With r2SCAN+rVV10, we obtain for rhombohedral Sr2PdH4 (R3m) a density of 4.11 g/cm³, an energy above competing phases of 117 meV/atom and a cohesive energy of 3.06 eV/atom.